1. Au₂AgZn (space group Cmmm, no. 65): GGA-PBEsol phonon-limited resistivity at 300 K 10 μΩ cm
2. WC-type NbN (space group P-6m2), +3% shear strain between [11-20] and [1-100]: GGA-PBEsol (remark: doubtful) phonon-limited resistivity at 300 K 27 μΩ cm; vs experimental value: unstrained NbN (phase not stated): resistivity = 60 μΩ cm (300 K, prepared by powder nitridation)
3. SrAuGe3 (space group I4mm): r²SCAN phonon-limited resistivity at 300 K 23 μΩ cm
4. WRhCu2 (space group P4/mmm): r²SCAN phonon-limited resistivity at 300 K 40 μΩ cm
5. PdPt₃ (space group I4/mmm, no. 139), constrained to the PdCu₃ lattice: r²SCAN phonon-limited resistivity at 300 K 5 μΩ cm
6. Ti₂ZnN (space group R-3m, no. 166): r²SCAN phonon-limited resistivity at 300 K 34 μΩ cm
7. SrMgAl₂Ge₂ (space group P-3m1, no. 164): GGA-PBEsol phonon-limited resistivity at 300 K 15 μΩ cm
8. La₃As₂S (space group P-3m1, no. 164): r²SCAN phonon-limited resistivity at 300 K 25 μΩ cm
9. CuO (space group P42/mmc): GGA-PBEsol phonon-limited resistivity at 300 K 33 μΩ cm
10. Ir₃Rh (space group Pm-3m, no. 221): GGA-PBEsol phonon-limited resistivity at 300 K 5 μΩ cm
11. SrTaIr₂Al (space group I-4m2, no. 119): r²SCAN phonon-limited resistivity at 300 K 45 μΩ cm
12. WNbCSn (space group P-6m2, no. 187): r²SCAN phonon-limited resistivity at 300 K 47 μΩ cm
13. Ta₂V₃Mo (space group R-3m, no. 166): GGA-PBEsol phonon-limited resistivity at 300 K 19 μΩ cm
14. Au5Cu (space group Pmmm): r²SCAN phonon-limited resistivity at 300 K 3 μΩ cm
15. MgMoCu₂ (space group P4/mmm, no. 123): GGA-PBEsol (remark: doubtful) phonon-limited resistivity at 300 K 12 μΩ cm
16. Ir3CuAl4 (space group P4/mmm): GGA-PBEsol phonon-limited resistivity at 300 K 14 μΩ cm